First-principles data

According to r²SCAN+D3(BJ), the (100) surface of CsKS (P4/nmm) (12.6 Å film) has an ionization energy of 3.1 eV. At the LDA level, a (010)-oriented Sc₃AsTe₃ surface (P2₁/m, #11) (3.9 Å thin film) shows an ionization energy of 5.3 eV. At the BEEF-vdW level, the (100) face of SrCaTi₂O₆ (strontium calcium titanium oxide) (I-42m, #121) (10.8 Å thin film) shows an ionization energy of 6.5 eV. At the LDA level, Se_I in a sheet of SrHI (sublattice concentration 1/8) (remark: doubtful) shows an ionization energy of 6.1 eV. According to LDA, a (010)-oriented RhAsS surface (Pca2₁, #29) (17.3 Å thin film) has an ionization energy of 5.1 eV. At the HSE06+D3 level, an atomically thin sheet of InGaTe₂ (indium gallium telluride) (P3m1, #156) (2 monolayers) (remark: doubtful) shows an ionization energy of 5.4 eV. At the rev-vdW-DF2 level, an atomically thin sheet of Sn₂PtS₆ (tin platinum sulfide) (C2/m, #12) (2 monolayers) shows an ionization energy of 6.5 eV. At the rVV10 level, a sheet of PoSbBr (P3m1) (2 layers) (remark: doubtful) shows an ionization energy of 6.6 eV. According to HSE06+D3, an atomically thin sheet of NbS₂H (R3m, #160) (4 monolayers) (remark: doubtful) has an ionization energy of 6.6 eV. At the PBEsol level, a (100)-oriented TlAlPo₂ surface (I4/mcm, #140) (8.6 Å thin film) shows an ionization energy of 5.1 eV. According to PBEsol, a (100)-oriented Mg₄MnSTe₄ surface (I-4, #82) (19.7 Å thin film) has an ionization energy of 5.1 eV. At the r²SCAN+D3(BJ)-ATM level, a (101)-oriented AgBiOSe surface (P4/nmm, #129) (11.0 Å thin film) shows an ionization energy of 5.1 eV. According to HISS+SOC, an atomically thin sheet of CdHgAsBr (Pmma, #51) (1L) has an ionization energy of 6.2 eV. At the r2SCAN level, the (10-10) face of CdGa₂HfO₆ (cadmium gallium hafnium oxide) (P-3m1, #164) (5.9 Å thin film) shows an ionization energy of 6.1 eV. According to rev-vdW-DF2, an atomically thin sheet of LaFI₂ (P6₃/mmc, #194) (1L) has an ionization energy of 6.6 eV. According to HISS, Sb_Te in a sheet of Li₂TeI₆ (sublattice concentration 1/7) has an ionization energy of 6.8 eV. According to LDA, a (11-20)-oriented KLaSSe surface (R3m, #160) (10.8 Å thin film) has an ionization energy of 4.6 eV. At the r²SCAN+D4 level, a sheet of InSb3STe5 (Cm) (3 layers) (remark: doubtful) shows an ionization energy of 5.2 eV. According to PBEsol, a (10-10)-cut slab of PbSnS₂ (lead tin sulfide) (approximately 8 Å thick, {211} in cubic notation, with strontium replacing the outermost lead) has an ionization energy of 3.5 eV. According to r²SCAN+rVV10, a sheet of PtSn2Nb2S10 (Cm) (1 layer) has an ionization energy of 5.8 eV. According to HSE06, a (001)-oriented IrAsTe surface (P2₁/c, #14) (12.4 Å thin film) has an ionization energy of 5.1 eV. At the SCAN level, the (100) face of LiAuS₂ (lithium gold sulfide) (C2/m, #12) (16.8 Å thin film) shows an ionization energy of 6.2 eV. According to vdW-DF2, a (110) film of Cd2ZnSe3 (about 8 Å thick ({21-30} on the underlying hexagonal axes), with Te for the outermost Se) has an ionization energy of 5.9 eV. According to mTASK, the (100) face of KBiO₂ (potassium bismuth oxide) (C2/c, #15) (12.8 Å thin film) has an ionization energy of 4.8 eV.